DFT results

1. (100) tetragonal Rh₂YZn₂ surface (space group #127), film 10.8 angstroms in thickness: r2SCAN+D3(BJ)-ATM surface energy 2.10 J/m²
2. monoclinic Mo₂N₄TaW (space group #5), neutral molybdenum vacancy defect (Vac_Mo) (site 1 of 2), 24 atoms per supercell: GGA-PBEsol density of states within about 0.4 eV of the Fermi level 0.338 states/eV per atom
3. Sr4NiO6 (space group R-3c): r2SCAN+SOC calculated widest gap near the Fermi level 2.360 eV, calculated gap between filled and empty levels 1.538 eV
4. (010) orthorhombic Mo₂V₃W₃ surface (space group #71), film 4.4 angstroms in thickness: HSE (remark: doubtful: it includes the strain energy of another functional's geometry) surface energy 3.31 J/m²
5. rhombohedral CaCrF₆ (space group #148), zinc at the calcium position (Zn_Ca), on 1 of 4 sublattice sites: r²SCAN calculated gap between filled and empty levels 0.683 eV
6. (010) monoclinic Ir₂MnTe₆ surface (space group #12), film 7.9 angstroms in thickness: GGA-PBEsol surface energy 1.02 J/m²
7. FeSi-type GeRu, tellurium at the germanium position (Te_Ge), on 1 of 16 sublattice sites: WC (remark: doubtful) net spin moment of the cell 0.185 μB, largest spin moment on one atom 0.017 μB
8. trigonal BaCo₂F₆ (space group #162): PBEsol+U largest spin moment on one atom 2.785 μB
9. hexagonal Ge₃Y₅ (space group #193), arsenic at the germanium position (As_Ge), on 1 of 12 sublattice sites: HSE12s density of states within about 0.4 eV of the Fermi level 0.470 states/eV per atom
10. tetragonal Br₅K₂Ni (space group #123), selenium at the bromine position (Se_Br) (5-fold site), on 1 of 20 sublattice sites: r²SCAN (remark: doubtful: the cells may differ in a second way, such as a distortion that only some of them made, so their differences needn't come from the stated change) density of states within about 0.4 eV of the Fermi level 0.220 states/eV per atom, spin polarisation near the Fermi level -34.00 %, net spin moment of the cell 0.500 μB, largest spin moment on one atom 1.332 μB
11. tetragonal RhTaZr₂ (space group #123): LDA (remark: doubtful: it includes the strain energy of another functional's geometry) formation energy -0.35 eV per atom
12. monoclinic Ga₄La₃Pt₄ (space group #12): TM density of states within about 0.4 eV of the Fermi level 0.498 states/eV per atom
13. (11-20) trigonal BaCa₄Sr₂ surface (space group #156), film 4.0 angstroms in thickness: HSE (remark: doubtful) density of states within about 0.2 eV of the Fermi level 1.208 states/eV per atom
14. (110) orthorhombic AuB₂Zr₂ surface (space group #65), film 9.1 angstroms in thickness: r²SCAN work function 3.31 eV
15. monoclinic Pt₈Zn₃ (space group #12): r²SCAN volume 14.9 Å³ per atom
16. Zr5Si3N (space group P63/mcm), Sb substituting for Si, 1 in 12: LDA density of states within about 0.4 eV of the Fermi level 0.438 states/eV per atom